harmonic transition-state theory on RPBE//rev-vdW-DF2 run on the reaction MoOCl4* → MoCl4* + O* on Mo(110) precovered with 10.7 H per nm², 1.12 nm² cell (remark: an adsorbed state may be short-lived; it may split as it lands; the layer rearranges into a higher form than its reference, and a lower one may exist; no saddle, as the path falls straight to the products; may be too fast, as any rise to the separated fragments isn't counted) finished: log10 of the rate constant of the forward reaction in s⁻¹ at 200 °C = 10.3, log10 of the rate constant of the forward reaction in s⁻¹ at 300 °C = 10.7, log10 of the rate constant of the forward reaction in s⁻¹ at 400 °C = 10.9
harmonic transition-state theory on RPBE//rev-vdW-DF2 run on the reaction H2O* + O* → 2 OH* on Ru(0001) finished: log10 of the forward reaction rate per site in s⁻¹ at unit coverages and 200 °C = 6.9, log10 of the forward reaction rate per site in s⁻¹ at unit coverages and 300 °C = 7.7, log10 of the forward reaction rate per site in s⁻¹ at unit coverages and 400 °C = 8.3, log₁₀(k_−1/s⁻¹), reverse step, per site with θ = 1 for each reacting adsorbate, T = 300 °C = 11.7